r2SCAN+rVV10 run on in-plane P_S + V_S pair in a suspended 2H-MoS2 monolayer (remark: not checked against measurements) finished: formation energy when neutral (from black P and α-S) = 4.90 eV
r2SCAN+rVV10 run on Hf_W point defect in suspended monolayer 2H-WS2 (remark: a lower bound, as the guest's own compounds aren't counted; not checked against measurements) finished: E_form (neutral, W-rich, hcp Hf reservoir) = -0.60 eV, E_form (neutral, S-rich, hcp Hf reservoir) = -3.15 eV
rev-vdW-DF2 run on in-plane N_Se + V_Se pair in a suspended 2H-MoSe2 monolayer (remark: a lower bound, as the guest's own compounds aren't counted; not checked against measurements) finished: E_f (q = 0, Mo-rich, μ_N from N2 gas) = 2.06 eV, E_f (q = 0, Se-rich, μ_N from N2 gas) = 3.91 eV
r2SCAN+rVV10 run on free-standing 2H-WSe2 monolayer with an W interstitial inside the layer (remark: the same atoms are lower as another defect; not checked against measurements) finished: formation enthalpy of the neutral defect with respect to bcc W = 5.69 eV, formation energy at q = 0 under tungsten-rich conditions = 5.69 eV, formation energy at q = 0 under selenium-rich conditions = 7.31 eV
r2SCAN+rVV10 run on Pd_Te point defect in suspended monolayer 2H-MoTe2 (remark: not checked against measurements) finished: formation energy when neutral (from fcc Pd and solid Te) = 2.26 eV
HSE run on CH on N's site in free-standing monolayer h-BN (remark: not checked against measurements) finished: formation energy when neutral (from graphite, H2 gas and N2 gas) = 2.65 eV
rev-vdW-DF2 run on Nb substituting for Pt in free-standing monolayer 1T-PtSe2 (remark: not checked against measurements) finished: formation energy when neutral (from bcc Nb and fcc Pt) = -0.51 eV